- a-InZnO (In:Zn = 5:1), In atom (bonded to 5 O at 2.10 to 2.21 Å), no defects, quench #6: HSE06 on r2SCAN geometries (remark: such values missed their lab check, which had only other elements; a learned potential made the glass) ¹¹⁵In NMR quadrupolar coupling parameter C_Q 140 MHz
- SiO$_{2}$ on the Si$_{3}$N$_{4}$ substrate, N dangling bond (backed by two Si) (charge +1; spin moment 2 μB; 4.5 Å into the amorphous Si3N4 from the interface; nearest its centre are N at 0.0 Å, Si at 1.7 Å and Si at 1.7 Å) in a stack: PBEsol on HSE06 geometries (remark: atoms' shifts narrowly missed their lab check; one small model of the interface; its carriers may lie in a trap of the stack's own; this charge may be bound only by the small cell) defect-induced initial-state N 1s core-level shift for one atom 3.4 Å from the defect center 0.49 eV, defect-induced initial-state Si 2p core-level shift for one atom 3.4 Å from the defect center 0.31 eV
- PdSi [Pnma, orthorhombic], freestanding 0.17-nm-thick (010)-oriented thin film, conduction along [100] at 300 K, thickness of 1 atomic plane: PBEsol + non-self-consistent spin-orbit coupling on rescaled r2SCAN geometries (remark: not checked against measurements; as cut, the layer is separate chains rather than a bonded sheet; partly reconstructed from the ideal cut) ballistic conductance per unit width 2.33 G₀/nm, Sharvin conductance per unit area 1.05 ×10¹⁵ S/m², ballistic conductance per area normalized to the bulk value 1.75, (σ/τ)/(σ/τ)_bulk at equal constant τ 0.793
- an O vacancy near the interface of SiO2 on Ge(001), 0.7 Å into the amorphous SiO2 from interface 2, at a site bonded to 1 Ge + 1 Si: r²SCAN (remark: one site in one model; shallow levels aren't counted) most stable charge state over the full Ge bandgap 0.00 e
- CdI2-type HfS$_{2}$, ruthenium in an interstitial position (Ru$_\text{i}$), μ$_{i}$ = μ$_{i}$(pure element) for every species: r2SCAN+rVV10 with HSE06 band edges (remark: a lower state may be missing; not checked against measurements) midgap formation energy 0.23 eV, q minimizing the formation energy E$_{f}$(q) at E$_{F}$ = E$_{g}$/2 above the VBM 2 e
- iridium at the coincidence-lattice interface between the (111) face of Cu and the (0001) face of Ru, interfacial solute density of one atom per 0.72 nm², 13:12 surface cells in coincidence at 16.1°, ruthenium layer strained by -2.7% and -2.7%: r²SCAN (remark: not checked against measurements; an idealized interface, with no sites tried inside the Ru; the conductor would break within itself first) solute segregation energy from a bulk Cu substitutional site to the Ru fracture surface (negative = favourable) 1.27 eV
- near-interfacial V_O defect containing 2 added F atoms, a-HfO$_{2}$ on a-SiO$_{2}$, distance from interface 1 into the amorphous HfO$_{2}$: 2.0 Å: HSE (remark: one site in one model) net spin moment of the cell at charge 0 0.00 μ_B
- formation of SiCl$_{3}$* and H* from SiHCl$_{3}$* on the Ni/Si-terminated NiSi(111) slab with CH$_{2}$CHCH$_{2}$ preadsorbed at a surface density of 1.7 nm⁻², supercell area of 1.16 nm²: optB88-vdW//rev-vdW-DF2 (remark: the same calculation in rev-vdW-DF2 missed its lab check on clean surfaces' barriers) activation energy from the adsorbed reactant 0.26 eV, transition-state energy relative to that on the clean surface, both referenced to the gas phase -0.18 eV
- CH$_{3}$C(O)OOH + GeF(OH)(SiH$_{3}$)$_{2}$ → CH$_{3}$COOH + GeF(OH)(SiH$_{3}$)(OSiH$_{3}$) (in water), non-ionized species at 1 mol·L⁻¹ in pure water, solvent not modeled explicitly: ωB97M-V/SMD//B3LYP-D4 (remark: checked against only a few measurements) reaction Gibbs energy Δ$_{r}$G at 25 °C -458.6 kJ/mol, electronic energy difference ΔE$_{el}$ (products minus reactants) -462.8 kJ/mol
- non-crystalline In–Ga–Zn oxide with [In]:[Ga]:[Zn] = 1:3:6, Zn atom (bonded to 4 O; 3.28 Å from the defect) at an O vacancy holding one H (charge +1; as H on metal; the missing O was bonded to 1 Ga and 3 Zn; nearest metals Zn at 1.8 Å, Zn at 1.8 Å, Zn at 2.7 Å, Zn at 2.9 Å and Ga at 2.9 Å): r²SCAN (remark: not checked against measurements; a learned potential made the glass; includes a lasting rearrangement of the glass; without the cell's charged background, about 0.2 eV higher per unit of positive charge; with the core hole its sign may differ) initial-state Zn 1s core-level binding energy shift relative to the Zn average in the defect-free film 0.01 eV, initial-state ΔBE(Zn 1s) vs. the same atom without the defect -0.05 eV
- protonolysis reaction WO(CH$_{3}$O)$_{2}$Cl$_{2}$(g) + CH$_{3}$OH(g) → WO(CH$_{3}$O)$_{3}$Cl(g) + HCl(g): transition-state theory with Eckart tunneling on PBE0-D3(BJ)//ωB97X-D3(BJ) (remark: the same calculation in ωB97M-V missed its lab check on rates; overstated, as the saddle lies below the reactants) log10(k$_{∞}$/cm³ molecule⁻¹ s⁻¹) at 100 °C -13.6, log10(k$_{∞}$/cm³ molecule⁻¹ s⁻¹) at 200 °C -13.8, log10(k$_{∞}$/cm³ molecule⁻¹ s⁻¹) at 300 °C -13.9, log10(k$_{∞}$/cm³ molecule⁻¹ s⁻¹) at 400 °C -13.9
- atomic chlorine incorporated interstitially just below the (10-11)-oriented Ru surface, 1.5 Cl atoms/nm², lowest-energy site 2.15–4.3 Å below the surface: rev-vdW-DF2 (remark: this method missed its lab check on pure metals; metastable, as a structure with a displaced host atom lies over 1 eV lower) chlorine incorporation energy for μ_Cl = E(HCl) − ½ E(H$_{2}$) (gas-phase references, negative if exothermic) 6.97 eV, energy difference ΔE with respect to Cl at the surface adsorption site 8.83 eV
- ferroelectric Pca2_1 Hf$_{0.5}$Zr$_{0.5}$O$_{2}$(001) film sandwiched between Ti-terminated TiN(111) electrodes under short-circuit conditions, 8 cation planes thick, ordered alloy, rock-salt TiN strained to fit the film, single domain, polarization counted from cubic fluorite, with Ge in place of all the outermost cations at its top interface, polarized toward the top interface: r2SCAN+rVV10 (remark: not checked against measurements) bulk ⟨Δz⟩ (mean out-of-plane polar cation–anion offset) 0.29 Å
- zinc-blende GaSb, magnesium in an interstitial position (Mg$_\text{i}$), defect charge +2, conc. 1E20 cm-3, temp. 300 K, relaxation-time approx., w/o free-carrier scattering: r2SCAN + T-matrix and Boltzmann transport (remark: this method missed its lab check on dopants that give free carriers; the defect's scattering is probably a little low) phonon frequency f_50 at 50% of the accumulated κ$_{ph}$ 1.1 THz, phonon mean free path ℓ at which the normalised accumulated κ is 50% 660 nm
- theta-Al$_{2}$O$_{3}$, fluorine–fluorine defect pair (F$_\text{O}$–F$_\text{O}$), charge +1, spin 1/2, on the O site with 3 Al at a mean 1.83 Å and the O site with 3 Al at a mean 1.79 Å, about C1 symmetry, nucleus: Al with 3 O at 1.75 to 1.80 Å and 1 F at 1.98 Å, 2.71 Å from the atom with the most spin: r2SCAN on HSE06 geometries (remark: this charge is never the stable one) ²⁷Al nuclear quadrupole coupling constant (NQCC) 17.2 MHz, Voronoi spin population of the atom 0.236 electrons
- O loss from WOCl$_{4}$* to form WCl$_{4}$* and O* on the Si-terminated (112) facet of tetragonal-phase WSi$_{2}$ already carrying 14.5 Si adatoms per nm², supercell area of 1.24 nm²: rev-vdW-DF2 (remark: the barrier may be too high, as the path starts above the reactants' lowest state; the saddle has no imaginary mode on a rigid slab; the search may have missed a lower arrangement of the layer; further bonds break past the saddle) W-O bond length in the transition state (breaking bond) 2.88 Å, transition-state net Bader charge of the adsorbate -2.54 e, zero-point energy correction to the forward activation energy -0.02 eV
- rutile GeO$_{2}$, gallium–gallium defect pair (Ga$_\text{Ge}$–Ga$_\text{Ge}$), charge 0, spin 1, about Cs symmetry, nucleus: O with 3 Ge at 1.89 to 1.90 Å, 2.61 Å from the atom with the most spin, mean of 2 alike: r2SCAN on HSE06 geometries ¹⁷O C$_{Q}$ 7.25 MHz, Voronoi spin population of the atom 0.041 electrons
- aqueous-phase scission of the silicon–oxygen bond in SiF$_{3}$-OSiH$_{3}$ (a molecular model for SiO$_{2}$) by HF, 4 additional explicit H₂O, etchant at 1 mol L⁻¹, associative reaction path: DLPNO-CCSD(T)/CBS//B3LYP-D4 plus ωB97M-V/SMD solvation (remark: this method missed its lab check) Gibbs free energy of activation ΔG‡ at 25 °C for the greatest climb from the reactants or any previously reached minimum 30.0 kJ/mol, log10 k (Eyring, per bond, k in s⁻¹, 25 °C, 1 M etchant) 7.5
- α-cristobalite SiO2(101) with 4.9 single silanols per nm², etch step (*O)SiF3 + HF(g) + H2O(g) → *OH + H2O(g) + SiF4(g) (HF breaking the last Si-O back bond, with H2O as the proton's relay; once the site has reacted with 2 HF), 1.63 nm² cell: transition-state theory on r2SCAN+rVV10 (remark: this method missed its lab check on barriers; the products lie above the transition state) log10 of the unimolecular rate constant in s⁻¹ at 25 °C, intermediate to transition state -0.8, log10 of the unimolecular rate constant in s⁻¹ at 250 °C, intermediate to transition state 5.0, log10 of the unimolecular rate constant in s⁻¹ at 600 °C, intermediate to transition state 8.1
- LaCl$_{3}$ (10-10) surface, reaction La* + 3 Cl* + 3 iPrOH(g) → La vacancy + La(OiPr)3(g) + 3 HCl(g) at a top La atom (originally bonded to 8 Cl), 1.96 nm² supercell: HSE06-D3(BJ)//r2SCAN+rVV10 (remark: r2SCAN+rVV10 missed its lab check on which materials etch) energy change of the overall reaction per etched atom 6.91 eV
- RhF$_{6}$* → RhF$_{5}$* + F* on Rh-precovered Al/Rh-terminated RhAl(110) (15.8 Rh/nm²), supercell area of 1.01 nm²: optB88-vdW//rev-vdW-DF2 (remark: the same calculation in rev-vdW-DF2 missed its lab check on clean surfaces' barriers; the surface itself rearranges) transition-state energy referenced to the vapour-phase reactant -4.18 eV
- single Sc impurity on a lattice site in the uppermost plane of the stepped (321) surface of Mo: rev-vdW-DF2 Sc height above the topmost atoms of the clean surface 0.37 Å, Sc displacement from the ideal lattice site 0.38 Å, shortest Sc–Mo distance 2.81 Å, Bader charge of the scandium atom 1.08 e, maximum host-atom displacement 0.10 Å
- breaking of the Si-Ge bond in a cluster model of SiGe, SiH$_{2}$F-GeH$_{3}$, on reaction with F⁻ in the aqueous phase, 3 additional explicit H₂O, etchant at 1 mol L⁻¹, associative reaction path: LC-ωPBE-D3(BJ)/SMD//B3LYP-D4 (remark: this method missed its lab check; ωB97M-V's barriers for Ge and SiGe are far above those from measured etch rates) Gibbs free energy of activation ΔG‡ at 25 °C for the greatest climb from the reactants or any previously reached minimum 58.2 kJ/mol, log10 k (Eyring, per bond, k in s⁻¹, 25 °C, 1 M etchant) 2.6
- tetragonal P4mm PbTiO$_{3}$ (001) grown on a SrO-terminated SrRuO$_{3}$(001) bottom electrode and capped with a Pt(001) top electrode, in short circuit, 17-cation-plane film with TiO$_{2}$ terminations, cubic-perovskite SrRuO$_{3}$ and fcc Pt matched to the film in-plane lattice, sharp interfaces, single domain, P pointing toward the bottom interface, planes counted from the top: r2SCAN+rVV10 (remark: not checked against measurements) DOS(E$_{F}$) of cation plane 7 1.6e-05 per eV per cation, DOS(E$_{F}$) of cation plane 8 4.1e-05 per eV per cation, DOS(E$_{F}$) of cation plane 9 0.00080 per eV per cation, DOS(E$_{F}$) of cation plane 10 0.00036 per eV per cation, DOS(E$_{F}$) of cation plane 11 0.030 per eV per cation, DOS(E$_{F}$) of cation plane 12 0.0018 per eV per cation
- beta-Si3N4 [P63/m], Os on Si's site, charge -1, spin 1/2, about Cs symmetry, nucleus: N with 2 Si at 1.67 Å and 1 Os at 1.89 Å, 1.89 Å from the atom with the most spin: HSE isotropic part of the nitrogen-14 hyperfine tensor 7.49 MHz, ¹⁴N anisotropic hyperfine constant b (A∥ = a + 2b) 3.01 MHz, ¹⁴N NQCC 0.53 MHz, quadrupole asymmetry parameter 0.61, Voronoi spin population of the atom 0.050 electrons, s-projected spin magnetization within the atom's PAW sphere 0.002 electrons
- elementary step Si$_{2}$Cl$_{6}$* → SiCl$_{2}$SiCl$_{3}$* + Cl* on the Cl-precovered (7.8 per nm²) Si-terminated NbSi$_{2}$(10-12) surface, supercell area of 1.53 nm²: optB88-vdW//rev-vdW-DF2 (remark: the same calculation in rev-vdW-DF2 missed its lab check on clean surfaces' barriers; the surface itself rearranges; the layer rearranges into a lower form than its reference; counts from the reactant's rearranged layer; only an estimate, as no saddle converged) activation energy from the adsorbed reactant 2.23 eV
- perovskite (BaTiO$_{3}$)_8 containing 2 Ba-site Nd and 2 Ti-site Al, Cm (No. 8), single SQS cell at zero stress, a ≤ b ≤ c in the pseudocubic setting: PBEsol on r2SCAN+rVV10 geometries (remark: not checked against measurements) average Born effective charge of Ti along the a axis 6.88 e, mean titanium dynamical effective charge along the b axis 6.28 e, avg. Ti Born effective charge (BEC, cc component) 6.28 e, average Born effective charge of Al along the a axis 3.08 e, mean aluminum dynamical effective charge along the b axis 3.94 e, avg. Al Born effective charge (BEC, cc component) 3.94 e
- an extra Ge atom in amorphous Si2N2O, charge 0, mean over cells' lowest sites: r²SCAN (remark: not checked against measurements; a learned potential made the glass; the guest binds to a flaw of the glass in some cells) E$_{sol}$ (ref. bulk Ge) 1.58 eV, solution energy relative to an isolated Ge atom -2.30 eV
- a-InZnO (In:Zn = 2:1), O atom (bonded to 3 In and 1 Zn; 2.92 Å from the defect) at an O vacancy holding one H (charge +1; as H on metal; the missing O was bonded to 3 In and 1 Zn; nearest metals Zn at 2.0 Å, In at 2.1 Å, In at 2.2 Å, In at 2.8 Å and In at 3.5 Å): LAK on r2SCAN geometries (remark: such values missed their lab check; a learned potential made the glass) ¹⁷O quadrupolar coupling constant C_Q -1.67 MHz
- single S-for-Ta substitution 0.6 Å deep in the N-terminated ε-TaN(10-11) slab, S moves off-site on relaxation: r2SCAN+rVV10 on rescaled rev-vdW-DF2 geometries (remark: the same calculation in rev-vdW-DF2 missed its lab check on pure metals; metastable, as the impurity lies over 1 eV lower away from the site; reference state: metastable, as a structure with a displaced host atom lies over 1 eV lower) ΔE$_{seg}$ (this site minus the equivalent site at 3.7 Å depth) -6.50 eV
- perovskite-type BaTiO$_{3}$ with 1 Ca on the Ti sublattice and 1 vacancy on the O sublattice per 8 formula units, most stable configuration found, fully relaxed, P1 symmetry, pseudocubic a ≤ b ≤ c, clamped single-domain values at 0 K: GGA-PBEsol (remark: the same calculation in r2SCAN+rVV10 missed its lab check; a very soft mode makes the permittivity uncertain along one axis; functionals give different space groups; the cell is polar, so this may be a frozen ferroelectric's response) largest principal static dielectric constant 216
- bare Cu(100) slab, surface Cu atom (bonded to 8 Cu, and to 2 C of the adsorbate; level with the adsorbate-free surface's top heavy atom; one of 2 alike) beside intact adsorbed aniline, surface coverage 0.99 nm⁻²: r2SCAN+rVV10 shortest Cu-Cu bond distance 2.45 Å, longest Cu–Cu bond 2.67 Å, shortest Cu–C bond length to the adsorbate 2.24 Å, distance from Cu to its farthest bonded C neighbour in the adsorbate 2.44 Å